Simulation summary

## a-SiO₂ with a low mass density, reaction Si-O + HCl → Si-Cl + H-O of one molecule with one Si-O bond, transition state for one 1.62 Å Si–O bond chosen for a low TS energy, attacked Si bonded to 4 O, leaving O bonded to 2 Si with a bond angle of 123°
r2SCAN+rVV10 results
remark: the glass is a bond-switching model; the attacked bond doesn't fully break
imag. freq. (rest of host fixed): 321 1/cm
internuclear distance r between the attacked silicon and the leaving oxygen: 1.74 angstrom
interatomic distance from the attacked Si center to the Cl of the reacting molecule: 2.47 angstrom
distance between the Cl of the molecule and the transferred H: 1.65 angstrom
O···H distance (leaving atom to transferred atom): 1.13 angstrom